Computed values

crystal, symmetry, system, theory, remark, result
low quartz (silicon dioxide), -, "Mg(Si)–Vac(O) complex, ground-state structure at each charge state q", DFT-HSE06, the supercell may bias an open shell's anisotropy; not checked against measurements, "change in formation energy at a hydrostatic volume change of -1.5% (charge -1, Fermi level at the valence band top) 56 meV; change in formation energy at a hydrostatic volume change of +1.5% (charge -1, Fermi level at the valence band top) -60 meV; change in formation energy at -2% biaxial strain in the (001) plane (charge -1, Fermi level at the valence band top) 169 meV; change in formation energy at +2% biaxial strain in the (001) plane (charge -1, Fermi level at the valence band top) -213 meV; change in formation energy at -1% strain under uniaxial stress along [100] in the most favourable orientation (charge -1, Fermi level at the valence band top) 5 meV; change in formation energy at +1% strain under uniaxial stress along [100] in the most favourable orientation (charge -1, Fermi level at the valence band top) -84 meV"
rhombohedral LaAlO3, R-3c, "vacancy of Al, in its lowest form at each charge", DFT-HSE06, "rough, as the host's stress is far from linear; not checked against measurements", "change in formation energy at a hydrostatic volume change of -1.5% (charge -3, Fermi level at the valence band top) 178 meV; change in formation energy at a hydrostatic volume change of +1.5% (charge -3, Fermi level at the valence band top) -189 meV; change in formation energy at +2% biaxial strain in the (001) plane (charge -3, Fermi level at the valence band top) -715 meV; change in formation energy at -1% strain under uniaxial stress along [100] (charge -3, Fermi level at the valence band top) -198 meV; change in formation energy at +1% strain under uniaxial stress along [100] (charge -3, Fermi level at the valence band top) -143 meV"
IGZO, "P2/m, no. 10", "Li(Zn)–Zn(Ga) complex, no cation disorder, lowest-energy defect geometry at each charge", DFT-HSE06, the supercell may bias an open shell's anisotropy; not checked against measurements, "change in formation energy at a hydrostatic volume change of -1.5% (charge +1, Fermi level at the valence band top) 92 meV; change in formation energy at a hydrostatic volume change of +1.5% (charge +1, Fermi level at the valence band top) -106 meV; change in formation energy at -2% biaxial strain in the (001) plane (charge +1, Fermi level at the valence band top) -16 meV; change in formation energy at -1% strain under uniaxial stress along [100] (charge +1, Fermi level at the valence band top) -5 meV; change in formation energy at +1% strain under uniaxial stress along [100] (charge +1, Fermi level at the valence band top) 4 meV"
wurtzite AlN, P63mc, "B on Al's site next to B on Al's site, in its lowest form at each charge", DFT-HSE06, the pair may not be bound; not checked against measurements, change in formation energy at a hydrostatic volume change of -1.5% (charge 0) -413 meV; change in formation energy at a hydrostatic volume change of +1.5% (charge 0) 400 meV; change in formation energy at -2% biaxial strain in the (001) plane (charge 0) -860 meV; change in formation energy at +2% biaxial strain in the (001) plane (charge 0) 778 meV; change in formation energy at -1% strain under uniaxial stress along [100] in the most favourable orientation (charge 0) -148 meV; change in formation energy at +1% strain under uniaxial stress along [100] in the most favourable orientation (charge 0) 142 meV
CuAu-type InGaAs2, -, "As(i) defect, ordered alloy, ground-state structure in each charge state", DFT-HSE06, not checked against measurements, "change in formation energy at a hydrostatic volume change of -1.5% (charge +1, Fermi level at the valence band top) 191 meV; change in formation energy at a hydrostatic volume change of +1.5% (charge +1, Fermi level at the valence band top) -185 meV; change in formation energy at -2% biaxial strain in the (001) plane (charge +1, Fermi level at the valence band top) 509 meV; change in formation energy at +2% biaxial strain in the (001) plane (charge +1, Fermi level at the valence band top) -452 meV; change in formation energy at -1% strain under uniaxial stress along [100] of the tetragonal cell in the most favourable orientation (charge +1, Fermi level at the valence band top) 144 meV; change in formation energy at +1% strain under uniaxial stress along [100] of the tetragonal cell in the most favourable orientation (charge +1, Fermi level at the valence band top) -103 meV"
tetragonal rutile stannic oxide, -, "N(O)–Vac(O) complex, ground-state structure at each charge state q", DFT-HSE06, not checked against measurements, "change in formation energy at a hydrostatic volume change of -1.5% (charge +1, Fermi level at the valence band top) 55 meV; change in formation energy at a hydrostatic volume change of +1.5% (charge +1, Fermi level at the valence band top) -66 meV; change in formation energy at -2% biaxial strain in the (001) plane (charge +1, Fermi level at the valence band top) 3 meV; change in formation energy at +2% biaxial strain in the (001) plane (charge +1, Fermi level at the valence band top) -88 meV; change in formation energy at -1% strain under uniaxial stress along [100] (charge +1, Fermi level at the valence band top) 1 meV; change in formation energy at +1% strain under uniaxial stress along [100] (charge +1, Fermi level at the valence band top) -12 meV"
corundum (aluminum oxide), -, "Mg(Al) defect, ground-state structure at each charge state q", DFT-HSE06, the supercell may bias an open shell's anisotropy; not checked against measurements, change in formation energy at a hydrostatic volume change of -1.5% (charge 0) 129 meV; change in formation energy at a hydrostatic volume change of +1.5% (charge 0) -130 meV; change in formation energy at -2% biaxial strain in the (001) plane (charge 0) 294 meV; change in formation energy at +2% biaxial strain in the (001) plane (charge 0) -333 meV; change in formation energy at -1% strain under uniaxial stress along [100] in the most favourable orientation (charge 0) 50 meV; change in formation energy at +1% strain under uniaxial stress along [100] in the most favourable orientation (charge 0) -65 meV
zinc-blende GaP, F-43m, "O on P's site next to Si on Ga's site, in its lowest form at each charge", DFT-HSE06, the pair may not be bound; not checked against measurements, "change in formation energy at a hydrostatic volume change of -1.5% (charge +2, Fermi level at the valence band top) -24 meV; change in formation energy at a hydrostatic volume change of +1.5% (charge +2, Fermi level at the valence band top) 15 meV; change in formation energy at -2% biaxial strain in the (001) plane in the most favourable orientation (charge +2, Fermi level at the valence band top) -20 meV; change in formation energy at +2% biaxial strain in the (001) plane in the most favourable orientation (charge +2, Fermi level at the valence band top) 208 meV; change in formation energy at -1% strain under uniaxial stress along [110] in the most favourable orientation (charge +2, Fermi level at the valence band top) 34 meV; change in formation energy at +1% strain under uniaxial stress along [110] in the most favourable orientation (charge +2, Fermi level at the valence band top) 42 meV"
gallium(III) nitride, -, "W(Ga) defect, ground-state structure at each charge state q", DFT-HSE06, not checked against measurements, "change in formation energy at a hydrostatic volume change of -1.5% (charge +1, Fermi level at the valence band top) 97 meV; change in formation energy at a hydrostatic volume change of +1.5% (charge +1, Fermi level at the valence band top) -93 meV; change in formation energy at -2% biaxial strain in the (001) plane (charge +1, Fermi level at the valence band top) 327 meV; change in formation energy at +2% biaxial strain in the (001) plane (charge +1, Fermi level at the valence band top) -188 meV; change in formation energy at -1% strain under uniaxial stress along [100] in the most favourable orientation (charge +1, Fermi level at the valence band top) 92 meV; change in formation energy at +1% strain under uniaxial stress along [100] in the most favourable orientation (charge +1, Fermi level at the valence band top) -20 meV"
cubic yttria, "Ia-3, no. 206", "F(O)–F(O) complex, ground-state structure at each charge state q", DFT-HSE06, the pair may not be bound; not checked against measurements, "change in formation energy at a hydrostatic volume change of -1.5% (charge +2, Fermi level at the valence band top) 40 meV; change in formation energy at a hydrostatic volume change of +1.5% (charge +2, Fermi level at the valence band top) -44 meV; change in formation energy at -2% biaxial strain in the (001) plane in the most favourable orientation (charge +2, Fermi level at the valence band top) 88 meV; change in formation energy at +2% biaxial strain in the (001) plane in the most favourable orientation (charge +2, Fermi level at the valence band top) 15 meV; change in formation energy at -1% strain under uniaxial stress along [110] in the most favourable orientation (charge +2, Fermi level at the valence band top) 10 meV; change in formation energy at +1% strain under uniaxial stress along [110] in the most favourable orientation (charge +2, Fermi level at the valence band top) -7 meV"
rutile germania, -, "W(Ge) defect, ground-state structure at each charge state q", DFT-HSE06, the supercell may bias an open shell's anisotropy; not checked against measurements, change in formation energy at a hydrostatic volume change of -1.5% (charge 0) 167 meV; change in formation energy at a hydrostatic volume change of +1.5% (charge 0) -156 meV; change in formation energy at -2% biaxial strain in the (001) plane (charge 0) 203 meV; change in formation energy at +2% biaxial strain in the (001) plane (charge 0) -114 meV; change in formation energy at -1% strain under uniaxial stress along [100] (charge 0) 22 meV; change in formation energy at +1% strain under uniaxial stress along [100] (charge 0) -22 meV
diamond cubic Si, Fd-3m, "Sn on Si's site next to interstitial N, in its lowest form at each charge", DFT-HSE06, -, change in formation energy at a hydrostatic volume change of -1.5% (charge 0) 151 meV; change in formation energy at a hydrostatic volume change of +1.5% (charge 0) -147 meV; change in formation energy at -2% biaxial strain in the (001) plane in the most favourable orientation (charge 0) -123 meV; change in formation energy at +2% biaxial strain in the (001) plane in the most favourable orientation (charge 0) -432 meV; change in formation energy at -1% strain under uniaxial stress along [110] in the most favourable orientation (charge 0) -96 meV; change in formation energy at +1% strain under uniaxial stress along [110] in the most favourable orientation (charge 0) -107 meV
fluorite-type CoSi2, Fm-3m, S on Co's site, DFT-PBEsol, not checked against measurements, change in formation energy at a hydrostatic volume change of -1.5% 160 meV; change in formation energy at a hydrostatic volume change of +1.5% -161 meV; change in formation energy at -2% biaxial strain in the (001) plane 207 meV; change in formation energy at +2% biaxial strain in the (001) plane -150 meV; change in formation energy at -1% strain under uniaxial stress along [100] 28 meV; change in formation energy at +1% strain under uniaxial stress along [100] -23 meV
C, Fd-3m, "B on C's site next to interstitial H, in its lowest form at each charge", DFT-HSE06, -, change in formation energy at a hydrostatic volume change of -1.5% (charge 0) 185 meV; change in formation energy at a hydrostatic volume change of +1.5% (charge 0) -186 meV; change in formation energy at -2% biaxial strain in the (001) plane in the most favourable orientation (charge 0) 389 meV; change in formation energy at +2% biaxial strain in the (001) plane in the most favourable orientation (charge 0) -465 meV; change in formation energy at -1% strain under uniaxial stress along [110] in the most favourable orientation (charge 0) 88 meV; change in formation energy at +1% strain under uniaxial stress along [110] in the most favourable orientation (charge 0) -142 meV
sinoite (disilicon dinitride oxide), -, "Vac(N) defect, ground-state structure at each charge state q", DFT-HSE06, not checked against measurements, "change in formation energy at a hydrostatic volume change of -1.5% (charge +1, Fermi level at the valence band top) -112 meV; change in formation energy at a hydrostatic volume change of +1.5% (charge +1, Fermi level at the valence band top) 96 meV; change in formation energy at -2% biaxial strain in the (001) plane (charge +1, Fermi level at the valence band top) -284 meV; change in formation energy at +2% biaxial strain in the (001) plane (charge +1, Fermi level at the valence band top) 124 meV; change in formation energy at -1% strain under uniaxial stress along [100] (charge +1, Fermi level at the valence band top) -43 meV; change in formation energy at +1% strain under uniaxial stress along [100] (charge +1, Fermi level at the valence band top) 38 meV"
rock-salt tantalum monocarbide, -, Sc(Ta) defect, DFT-PBEsol, not checked against measurements, change in formation energy at a hydrostatic volume change of -1.5% 33 meV; change in formation energy at a hydrostatic volume change of +1.5% -37 meV; change in formation energy at -2% biaxial strain in the (001) plane 51 meV; change in formation energy at +2% biaxial strain in the (001) plane -94 meV; change in formation energy at -1% strain under uniaxial stress along [100] 14 meV; change in formation energy at +1% strain under uniaxial stress along [100] -21 meV
4H-silicon carbide, -, "P(Si)–H(i) complex, ground-state structure at each charge state q", DFT-HSE06, not checked against measurements, change in formation energy at a hydrostatic volume change of -1.5% (charge 0) 0 meV; change in formation energy at a hydrostatic volume change of +1.5% (charge 0) -1 meV; change in formation energy at -2% biaxial strain in the (001) plane (charge 0) -56 meV; change in formation energy at +2% biaxial strain in the (001) plane (charge 0) 18 meV; change in formation energy at -1% strain under uniaxial stress along [100] in the most favourable orientation (charge 0) -16 meV; change in formation energy at +1% strain under uniaxial stress along [100] in the most favourable orientation (charge 0) -4 meV
aluminum, -, Zr(Al) defect, DFT-PBEsol, this method missed its lab check, change in formation energy at a hydrostatic volume change of -1.5% 59 meV; change in formation energy at a hydrostatic volume change of +1.5% -54 meV; change in formation energy at -2% biaxial strain in the (111) plane 113 meV; change in formation energy at +2% biaxial strain in the (111) plane -48 meV; change in formation energy at -1% strain under uniaxial stress along [100] 9 meV; change in formation energy at +1% strain under uniaxial stress along [100] -14 meV
monoclinic HfO2, P21/c, "N on O's site next to Si on Hf's site, in its lowest form at each charge", DFT-HSE06, not checked against measurements, "change in formation energy at a hydrostatic volume change of -1.5% (charge +3, Fermi level at the valence band top) -52 meV; change in formation energy at a hydrostatic volume change of +1.5% (charge +3, Fermi level at the valence band top) 3 meV; change in formation energy at -2% biaxial strain in the (001) plane (charge +3, Fermi level at the valence band top) -91 meV; change in formation energy at +2% biaxial strain in the (001) plane (charge +3, Fermi level at the valence band top) -168 meV; change in formation energy at -1% strain under uniaxial stress along [100] (charge +3, Fermi level at the valence band top) -3 meV; change in formation energy at +1% strain under uniaxial stress along [100] (charge +3, Fermi level at the valence band top) -13 meV"
MnP-type nickel monosilicide, -, S(Ni) defect, DFT-PBEsol, not checked against measurements, change in formation energy at a hydrostatic volume change of -1.5% 168 meV; change in formation energy at a hydrostatic volume change of +1.5% -169 meV; change in formation energy at +2% biaxial strain in the (001) plane -258 meV; change in formation energy at -1% strain under uniaxial stress along [100] -7 meV; change in formation energy at +1% strain under uniaxial stress along [100] -2 meV
L12 Al3Sc, Pm-3m, vacancy of Sc, DFT-PBEsol, not checked against measurements, change in formation energy at a hydrostatic volume change of -1.5% -51 meV; change in formation energy at a hydrostatic volume change of +1.5% 47 meV; change in formation energy at -2% biaxial strain in the (001) plane -133 meV; change in formation energy at +2% biaxial strain in the (001) plane 79 meV; change in formation energy at -1% strain under uniaxial stress along [100] -24 meV; change in formation energy at +1% strain under uniaxial stress along [100] 18 meV
magnesia, -, "S(O) defect, ground-state structure at each charge state q", DFT-HSE06, the supercell may bias an open shell's anisotropy; not checked against measurements, "change in formation energy at a hydrostatic volume change of -1.5% (charge +1, Fermi level at the valence band top) 255 meV; change in formation energy at a hydrostatic volume change of +1.5% (charge +1, Fermi level at the valence band top) -248 meV; change in formation energy at -2% biaxial strain in the (001) plane in the most favourable orientation (charge +1, Fermi level at the valence band top) 549 meV; change in formation energy at -1% strain under uniaxial stress along [110] in the most favourable orientation (charge +1, Fermi level at the valence band top) 90 meV; change in formation energy at +1% strain under uniaxial stress along [110] in the most favourable orientation (charge +1, Fermi level at the valence band top) -109 meV"
zinc-blende InP, F-43m, "Si on P's site, in its lowest form at each charge", DFT-HSE06, -, change in formation energy at a hydrostatic volume change of -1.5% (charge 0) 34 meV; change in formation energy at a hydrostatic volume change of +1.5% (charge 0) -35 meV; change in formation energy at -2% biaxial strain in the (001) plane in the most favourable orientation (charge 0) -23 meV; change in formation energy at +2% biaxial strain in the (001) plane in the most favourable orientation (charge 0) -110 meV; change in formation energy at -1% strain under uniaxial stress along [110] in the most favourable orientation (charge 0) -30 meV; change in formation energy at +1% strain under uniaxial stress along [110] in the most favourable orientation (charge 0) -28 meV
beta-gallium(III) oxide, "C2/m, no. 12", "Ga(i) defect, ground-state structure at each charge state q", DFT-HSE06, not checked against measurements, "change in formation energy at a hydrostatic volume change of -1.5% (charge +1, Fermi level at the valence band top) 335 meV; change in formation energy at a hydrostatic volume change of +1.5% (charge +1, Fermi level at the valence band top) -327 meV; change in formation energy at +2% biaxial strain in the (001) plane (charge +1, Fermi level at the valence band top) -534 meV; change in formation energy at -1% strain under uniaxial stress along [100] (charge +1, Fermi level at the valence band top) 103 meV; change in formation energy at +1% strain under uniaxial stress along [100] (charge +1, Fermi level at the valence band top) -105 meV"
theta-copper dialuminide, "I4/mcm, no. 140", Sc(Al) defect, DFT-PBEsol, not checked against measurements, change in formation energy at a hydrostatic volume change of -1.5% 58 meV; change in formation energy at a hydrostatic volume change of +1.5% -55 meV; change in formation energy at -2% biaxial strain in the (001) plane 12 meV; change in formation energy at +2% biaxial strain in the (001) plane -30 meV; change in formation energy at -1% strain under uniaxial stress along [100] -2 meV; change in formation energy at +1% strain under uniaxial stress along [100] -2 meV
beta-Si3N4, P63/m, "Mn on Si's site, in its lowest form at each charge", DFT-HSE06, the supercell may bias an open shell's anisotropy; not checked against measurements, change in formation energy at a hydrostatic volume change of -1.5% (charge 0) 103 meV; change in formation energy at a hydrostatic volume change of +1.5% (charge 0) -103 meV; change in formation energy at -2% biaxial strain in the (001) plane (charge 0) 9 meV; change in formation energy at -1% strain under uniaxial stress along [100] in the most favourable orientation (charge 0) -3 meV; change in formation energy at +1% strain under uniaxial stress along [100] in the most favourable orientation (charge 0) -20 meV
zinc-blende ZnS, -, "Cl(S) defect, ground-state structure at each charge state q", DFT-HSE06, not checked against measurements, "change in formation energy at a hydrostatic volume change of -1.5% (charge +1, Fermi level at the valence band top) 62 meV; change in formation energy at a hydrostatic volume change of +1.5% (charge +1, Fermi level at the valence band top) -62 meV; change in formation energy at -2% biaxial strain in the (001) plane (charge +1, Fermi level at the valence band top) 118 meV; change in formation energy at +2% biaxial strain in the (001) plane (charge +1, Fermi level at the valence band top) 20 meV; change in formation energy at -1% strain under uniaxial stress along [110] (charge +1, Fermi level at the valence band top) 58 meV; change in formation energy at +1% strain under uniaxial stress along [110] (charge +1, Fermi level at the valence band top) 7 meV"
platinum, -, Nb(Pt) defect, DFT-PBEsol, this method missed its lab check, change in formation energy at a hydrostatic volume change of -1.5% 40 meV; change in formation energy at a hydrostatic volume change of +1.5% -39 meV; change in formation energy at -2% biaxial strain in the (111) plane 101 meV; change in formation energy at +2% biaxial strain in the (111) plane 20 meV; change in formation energy at -1% strain under uniaxial stress along [100] 6 meV; change in formation energy at +1% strain under uniaxial stress along [100] -3 meV
zinc-blende GaAs, F-43m, "B on Ga's site next to O on As's site, in its lowest form at each charge", DFT-HSE06, -, "change in formation energy at a hydrostatic volume change of -1.5% (charge -1, Fermi level at the valence band top) -192 meV; change in formation energy at a hydrostatic volume change of +1.5% (charge -1, Fermi level at the valence band top) 167 meV; change in formation energy at -2% biaxial strain in the (001) plane in the most favourable orientation (charge -1, Fermi level at the valence band top) -775 meV; change in formation energy at +2% biaxial strain in the (001) plane in the most favourable orientation (charge -1, Fermi level at the valence band top) -72 meV; change in formation energy at -1% strain under uniaxial stress along [110] in the most favourable orientation (charge -1, Fermi level at the valence band top) -282 meV; change in formation energy at +1% strain under uniaxial stress along [110] in the most favourable orientation (charge -1, Fermi level at the valence band top) -36 meV"
C54 titanium disilicide, "Fddd, no. 70", Ta(Ti) defect, DFT-PBEsol, not checked against measurements, change in formation energy at a hydrostatic volume change of -1.5% 20 meV; change in formation energy at a hydrostatic volume change of +1.5% -17 meV; change in formation energy at -2% biaxial strain in the (001) plane 57 meV; change in formation energy at +2% biaxial strain in the (001) plane -38 meV; change in formation energy at -1% strain under uniaxial stress along [100] 15 meV; change in formation energy at +1% strain under uniaxial stress along [100] -12 meV
monoclinic ZrO2, P21/c, "F on O's site next to a vacancy of O, in its lowest form at each charge", DFT-HSE06, not checked against measurements, "change in formation energy at a hydrostatic volume change of -1.5% (charge +1, Fermi level at the valence band top) -16 meV; change in formation energy at a hydrostatic volume change of +1.5% (charge +1, Fermi level at the valence band top) -11 meV; change in formation energy at -2% biaxial strain in the (001) plane (charge +1, Fermi level at the valence band top) -127 meV; change in formation energy at +2% biaxial strain in the (001) plane (charge +1, Fermi level at the valence band top) -24 meV; change in formation energy at -1% strain under uniaxial stress along [100] (charge +1, Fermi level at the valence band top) -27 meV; change in formation energy at +1% strain under uniaxial stress along [100] (charge +1, Fermi level at the valence band top) 18 meV"
zircon-type ZrSiO4, -, "Vac(Si) defect, ground-state structure at each charge state q", DFT-HSE06, the same atoms are lower as another defect; a doubtful state; the supercell may bias an open shell's anisotropy; not checked against measurements, change in formation energy at a hydrostatic volume change of -1.5% (charge 0) 91 meV; change in formation energy at a hydrostatic volume change of +1.5% (charge 0) -119 meV; change in formation energy at -2% biaxial strain in the (001) plane (charge 0) 164 meV; change in formation energy at +2% biaxial strain in the (001) plane (charge 0) -292 meV; change in formation energy at -1% strain under uniaxial stress along [100] in the most favourable orientation (charge 0) 35 meV; change in formation energy at +1% strain under uniaxial stress along [100] in the most favourable orientation (charge 0) -74 meV